Computed values

OH-terminated amorphous HfO2 (6.7 OH nm⁻²), Si atom (in SiH2; bonded to 2 H, and to 2 O of the surface) of reacted SiH2 (turned into H3OSi (with OH from the slab, on O)), coverage 0.84 per nm²; r2SCAN on r2SCAN+rVV10 geometries (remark: one small patch, and a learned potential made the glass; other products may be lower); net Bader charge of the silicon atom in the ground state: 2.94 e
regular Ga-O bond near the interface of SiO2-covered polar GaN faces, 0.0 Å into the GaN from interface 1, the Ga face, (0001), of GaN against SiO2, total charge 0, reaction: among the atoms of Ga-O + HF, a step that breaks Ga-O, Ga-F and O-H and forms Ga-F, Ga-O and O-H; r2SCAN+rVV10 (remark: one path at one site in one model; a more direct path may be much lower; may include a change elsewhere in the stack; not checked against measurements); forward barrier height: 0.46 eV; activation energy for the reverse reaction, Ea,r: 1.11 eV
a-In–Ga–Zn–O with cation ratio In:Ga:Zn = 1:4:1, O atom (of a hydroxyl; neighbours Ga at 1.95 Å (which has 4 O), Zn at 2.23 Å (5 O), In at 2.42 Å (5 O); H at 0.984 Å; 0.98 Å from the defect) at an O vacancy holding two H (charge +2; as one H on metal and a hydroxyl; the missing O was bonded to 1 In, 1 Ga and 1 Zn; nearest metals Ga at 2.0 Å, In at 2.2 Å, Zn at 2.2 Å, Ga at 3.2 Å and Ga at 3.8 Å); HSE06 on r2SCAN geometries (remark: such values missed their lab check; a learned potential made the glass); ¹⁷O C_Q: -4.91 MHz; electric-field-gradient (EFG) asymmetry η: 0.79
β-Si3N4(0001) surface terminated with 6.0 NH2 and 6.0 NH per nm², band of the antisymmetric N-H stretch of weakly hydrogen-bonded NH2 bonded to Si (one mode per cell) at the reacting site before the step N-HfCl(NH2)2* + NH3 → N-Hf(NH2)3* + HCl (earlier: HfCl4 binds at N-H and loses Cl as HCl, then NH3 replaces the grafted group's Cl with NH2, releasing HCl (twice)), 1.5 nm² cell; PBEsol (remark: such values missed their lab check in r2SCAN+rVV10); harmonic wavenumber: 3506 cm⁻¹
aqueous conversion of [Cu(C2H6O2)(H2O)2]⁺ (distorted T-shaped, singlet, ligand bound by 1 alcohol OH, protonated at alcohol O and coordinated alcohol O) to [Cu(C2H6O2)(H2O)3]⁺ (tetrahedral, singlet, ligand bound by 1 alcohol OH, protonated at alcohol O and coordinated alcohol O), balanced by liquid water; ligand, in any protonation state: ethylene glycol; r2SCAN-D4/SMD//B3LYP-D4 with no outer waters (remark: not checked against measurements); ΔG°(25 °C): 7.2 kJ mol⁻¹
reaction Al(dmap)(CH3)2* → Al(dmap)(CH3)* + CH3* on Al/Cu-terminated η2-CuAl(001) (axes b < c < a), dmap: 1-dimethylamino-2-propoxide; harmonic transition-state theory on optB88-vdW//rev-vdW-DF2 (remark: the same calculation in rev-vdW-DF2 missed its lab check on barriers); log10(kf/s⁻¹) at 200 °C: 9.2; log10(kf/s⁻¹) at 300 °C: 9.8; log10(kf/s⁻¹) at 400 °C: 10.3; log10 of the reverse rate constant in s⁻¹ at 300 °C, per site at unit coverages: 5.7; log10 γ at 300 °C, γ = reaction probability per gas-surface collision: 0.0
amorphous In2O3, one H2 molecule, at one cell's bottleneck, in a ring of 3 In and 3 O atoms, centred 1.81 Å from the nearest atom of the undisturbed glass, closest contact H to O 1.71 Å; transition-state theory on r2SCAN+rVV10 (remark: not checked against measurements; a learned potential made the glass; for the intact gas, which may also react with the glass; the barrier is only a lower bound for its path; uncertain by an order of magnitude or more; a real film may be far more permeable); log_10 of the 25 °C dilute-gas permeability through that cell, expressed in mol s⁻¹ m⁻¹ Pa⁻¹: -57.0; log_10 of the 200 °C dilute-gas permeability through that cell, expressed in mol s⁻¹ m⁻¹ Pa⁻¹: -41.1; log_10 of the 400 °C dilute-gas permeability through that cell, expressed in mol s⁻¹ m⁻¹ Pa⁻¹: -33.0
hydroxylated (101) face of α-cristobalite SiO2 with 4.9 OH nm⁻² present as single silanols, gain peak (mostly the O-H stretch of weakly hydrogen-bonded OH bonded to Si) in the infrared difference spectrum (after less before, reacting groups only, field normal to the surface, 20 cm-1 line width) of the step Zn-O-H* + Hf(NMe2)4 → Zn-O-Hf(NMe2)3* + HNMe2 (earlier: ZnMe2 binds at O-H and loses Me as CH4, then H2O replaces the grafted group's Me with OH, releasing CH4), 1.6 nm² cell; r2SCAN+rVV10 (remark: not checked against measurements; the product may have lower forms); IR intensity increase ΔI per cell, as one line of the same peak height: 19 km/mol
solid Sn(C7H5O2)2(Me)2 (C7H5O2 has SMILES O=c1cccccc1[O-]), molecular crystal, space group P21/c, 4 formula units per primitive cell; r2SCAN+rVV10//rev-vdW-DF2 (remark: the same calculation in rev-vdW-DF2 missed its lab check on differences between like compounds); electronic sublimation energy (no vibrational corrections): 144.9 kJ mol⁻¹; enthalpy of sublimation at 298 K: 139.2 kJ mol⁻¹
the aqueous cleavage of the Si-O bond of Si(OSiH3)2F-OSiH3 (a cluster model of SiO2) by water (helped by H3PO4), 3 further explicit waters, etchant at 1 mol/L, associative path; ωB97M-V/C-PCM//B3LYP-D4 (remark: this method missed its lab check); second-intermediate free energy referenced to the free reactants (adduct, 25 °C): 54.5 kJ mol⁻¹
reaction P(CF3)2(g) + e⁻ → P(CF3)⁺(g, rearranged) + CF3(g) + 2e⁻; CCSD(T)//ωB97X-D3(BJ) (remark: not checked against measurements); thermochemical threshold Eth(0 K): 11.05 eV
transition state of the gas-phase abstraction Rh(Me-amd)(CO)2 + Br → Rh(CH3NC(CH2)NCH3)(CO)2 + HBr, doublet path; Me-amd: N,N'-dimethylacetamidinate; ωB97X-D3(BJ); breaking C–H bond length: 1.55 Å; Mayer bond order for the C-H bond being cleaved: 0.29; length of the forming Br–H bond: 1.53 Å; Mayer bond order (MBO) of the Br–H bond being formed: 0.73
rutile MgF2 (P42/mnm), Se on F's site; r2SCAN with HSE06 band edges (remark: an unsure finite-size correction; the carriers may be the host's own; a charge may not be stable; the host's gap may be too narrow; this method missed its lab check); (4+/3+) CTL above the VBM: 0.84 eV; (4+/3+) CTL below the CBM: 8.63 eV
gas-phase dissociation SeH(OSiMe3)⁻ → SeH⁻ + OSiMe3; ωB97M-V//ωB97X-D3(BJ) (remark: not checked against measurements); dissociation energy at 0 K: 1.53 eV
gaseous Pt(acac)2, name: bis(acetylacetonato)platinum; binary-encounter-Bethe (BEB) theory on G0W0 levels//ωB97X-D3(BJ) (remark: not checked against measurements); electron-impact TICS at 8 eV: 0.0492 Å²; electron-impact TICS at 10 eV: 1.20 Å²; electron-impact TICS at 12 eV: 3.11 Å²; electron-impact TICS at 15 eV: 6.85 Å²; electron-impact TICS at 20 eV: 15.2 Å²; electron-impact TICS at 30 eV: 27.3 Å²
clean Cu(111), Si atom (bonded to 3 O and C) of intact adsorbed SiPh(OMe)3, coverage 0.67 per nm²; PBEsol ΔSCF on r2SCAN+rVV10 geometries (remark: its lab check passed, but had no case like this); EB(Si 2p3/2) (EF = 0, calibrated to one experimental line): 102.17 eV
H/Si(111), reaction SnH4(g) + H* → SnH3* + H2(g) (exchange with a surface group; the molecule's Sn atom gives one of its own H atoms to the leaving group, and takes the surface's) at a surface Si atom, 1.15 nm² cell; r2SCAN+rVV10 (remark: not checked against measurements); energy of adsorption of the unreacted species (exothermic taken as negative): -0.15 eV; net energy change from isolated reactants to isolated products: -0.50 eV; reaction energy from isolated reactants to adsorbed products (before desorption): -0.50 eV; ΔE_des (gaseous product): 0.00 eV
ferroelectric Pca2_1 Hf0.5Zr0.5O2(001) film sandwiched between Ti-terminated TiN(111) electrodes under short-circuit conditions, 8 cation planes thick, ordered alloy, rock-salt TiN strained to fit the film, single domain, polarization counted from cubic fluorite, with Sn in place of all the outermost cations at its top interface, polarized toward the top interface, planes counted from the interface that the polarization points away from; r2SCAN+rVV10 (remark: not checked against measurements; an interface reacted); electronic density of states D(EF) in cation layer 1: 0.19 per eV per cation; electronic density of states D(EF) in cation layer 2: 0.0090 per eV per cation; electronic density of states D(EF) in cation layer 3: 0.00095 per eV per cation; electronic density of states D(EF) in cation layer 4: 8e-05 per eV per cation; electronic density of states D(EF) in cation layer 5: 0.00010 per eV per cation; electronic density of states D(EF) in cation layer 6: 0.0011 per eV per cation
freestanding (001)-oriented antipolar Pbca ZrO2 thin film with a thickness of 6 cation layers, indexed on a 10.1 × 5.3 × 5.1 Å cell, bare, doped with 2 N for O and 1 O vacancy per 53 Å² cell, dopants in the outermost cation layer; one-shot HSE06 on r2SCAN+rVV10 orbitals and geometries (remark: not checked against measurements; includes a lasting rearrangement of the host); solution energy with NH3 consumed and H2O released: 2.302 eV per N
clean Co(0001), surface Co atom (bonded to 9 Co, and to Al of the adsorbate; level with the adsorbate-free surface's top heavy atom; one of 3 alike) beside reacted AlMeCl2 (split into CH3Al (on Co) and 2 × Cl (on Co)), coverage 1.19 per nm²; r2SCAN+rVV10 (remark: other products may be lower); smallest bond length d(Co–Co): 2.39 Å; largest bond length d(Co–Co): 2.50 Å; surface–adsorbate Co–Al bond length: 2.41 Å
orthorhombic Hf0.5Zr0.5O2 between W(001) electrodes, Hf atom (bonded to 1 H at 2.04 Å and 6 O at 2.06 to 2.26 Å; bonded to the added H; 2.9 Å into the orthorhombic Hf0.5Zr0.5O2 from the electrode's outer plane that the polarization points towards) at interstitial H (1.4 Å outside the electrode's outer plane that the polarization points towards) in a stack; r2SCAN ΔSCF (remark: atoms' shifts narrowly missed their lab check; one small model of the interface; without the defect, a final state screened by an electron from the metal, up to 1 eV under the poorly screened one; a final state screened by an electron from the metal, up to 1 eV under the poorly screened one; the frozen core made Hf's shifts 21% too large in test molecules); XPS binding-energy shift of Hf 4f from the same atom's defect-free value: 0.14 eV
SiBr3CH3 adsorbed on Si-terminated HfSi(210) (axes b < c < a); RPBE//rev-vdW-DF2 (remark: the same calculation in rev-vdW-DF2 missed its lab check); surface binding energy of the adsorbate, Eb (negative if bound): 0.07 eV; formation energy (gas-phase reference states: CH4, SiH4, HBr, H2): -1.79 eV
Hf0.5Zr0.5O2 (polar orthorhombic, No. 29) doped with Al on 6.25% of cation sites and Cl on 3.12% of anion sites, stress-free, one quasi-random Hf15Zr15Al2O62Cl2 cell, uniform polarization reversal with the polar and spacer layers swapping roles; PBEsol (remark: the same calculation in r2SCAN+rVV10 missed its lab check; real films switch at far lower fields); intrinsic coercive field for forward switching, from the steepest slope of the energy path: 9.7 MV/cm; intrinsic coercive field from the maximum slope of the switching path, backward: 2.4 MV/cm
vapor-phase protonolysis of Al(CH3CH(CH3)O)(CH3)2 with CH3CH2OH, yielding Al(CH3CH2O)(CH3)2 + CH3CH(CH3)OH; ωB97M-V//ωB97X-D3(BJ) (remark: this method missed its lab check on activation energies; the saddle lies below the separated products); ΔH‡(298 K) relative to separated reactants on the singlet surface: -66.2 kJ mol⁻¹
a-SiO2 (1 OH per 6 Si, Si36O75H6 supercell), reaction Si-OH + HBr → Si-Br + H2O of one molecule with one Si-OH bond, at one 1.61 Å bond picked for a low transition state, with the attacked Si bonded to 4 O, and the leaving O to 1 H and 1 Si at an angle of 125° to the bond, before the molecule comes; r2SCAN+rVV10 (remark: the glass is a bond-switching model); partial charge of the attacked silicon from Bader analysis: 3.27 e; partial charge (Bader) on the leaving O: -1.47 e
Ga-O scission by HO2⁻(aq) (no O-O scission in the anion, Ga2O3 modeled as the cluster Ga(OH)2(H2O)-OGa(OH)2(H2O)), 3 further explicit waters, etchant at 1 mol/L, a path on which the metal first binds the new group; LC-ωPBE-D3(BJ)/SMD//B3LYP-D4 (remark: this method missed its lab check; the change with temperature is unreliable; the metal has fewer neighbors than in many solids, so may react far more easily than its film; the metal may hold too few waters; ωB97M-V's barriers on metals are below measured ones; forms with a further bridge, which can be much lower, were left out); log10 of the Eyring rate constant per bond (s⁻¹) at 80 °C and 1 M etchant: 6.7
the reaction CH3NCHC(CH2)OH* → CH3NCHC(CH2)O* + H* on Ni/Si-terminated NiSi(010) (axes b < a < c); rev-vdW-DF2 (remark: not checked against measurements); surface reaction energy ΔE, each adsorbate in its own cell: -0.87 eV
amorphous In-Ga-Zn oxide (In:Ga:Zn = 1:3:6), O atom (bonded to 1 In, 2 Ga and 1 Zn at 1.90 to 2.24 Å), defect-free, quenched sample 5; LAK on r2SCAN geometries (remark: such values missed their lab check; a learned potential made the glass); ¹⁷O C_Q: 1.74 MHz
Pt (Fm-3m), Pt vacancy at the 60° 1/2⟨110⟩ dislocation, Burgers vector 1/2⟨110⟩, line along ⟨110⟩, glide plane (111), one defect per 8.3 Å of line; r2SCAN on PBEsol geometries (remark: this method missed its lab check in other metals); binding energy to the dislocation (positive = attractive): 0.08 eV
hydroxylated hexagonal La2O3(0001), with 10.0 OH per nm², surface O atom (bonded to H and 2 La, and to Zr of the adsorbate; donating an H bond to O; 0.1 Å below the adsorbate-free surface's top heavy atom) beside the adsorbed product of the step O-H* + O-Zr(C5H5)(NMe2)2* → (O)2Zr(C5H5)(NMe2)* + HNMe2 (earlier: ZrCp(NMe2)3 binds at O-H and loses NMe2 as HNMe2), coverage 0.83 per nm²; r2SCAN ΔSCF on r2SCAN+rVV10 geometries (remark: its lab check passed, but had no case like this; one of several forms of this termination; the surface is metastable, as it has a lower form; the substrate's O line converged slowly; the product may have lower forms; a little less sure, as it converged slowly); O 1s binding energy shift relative to the substrate peak: 2.55 eV; final-state (screening) contribution to the O 1s binding energy shift from the substrate line: 1.18 eV
the reaction Rh(EtCp)(cod)* → Rh(cyclo[CH2CH2CHCHCH2CHCHCH])(EtCp)* + H* on Rh(211) precovered with 7.9 NH per nm², 1.78 nm² cell, cod: 1,5-cyclooctadiene; rev-vdW-DF2; transition-state C–H bond length for the bond being broken: 1.58 Å; rigid-slab imaginary frequency at the first-order saddle point, given as a positive number: 781 cm⁻¹; transition-state net Bader charge of the adsorbate: -0.16 e; E_ZPE(TS) − E_ZPE(IS): -0.18 eV
HfZrO4 (Pc), Al on Zr's site next to F on O's site, polar orthorhombic phase, Hf and Zr in alternate (001) planes, charge -1, spin 1/2, on the O site with 1 Hf and 2 Zr at a mean 2.11 Å, about C1 symmetry, nucleus: Al with 5 O at 1.90 to 1.98 Å and 1 F at 1.93 Å, part of the defect, 3.95 Å from the atom with the most spin; r2SCAN on HSE06 geometries; ²⁷Al CQ: 4.21 MHz; atomic spin population (Voronoi partitioning): 0.000 electrons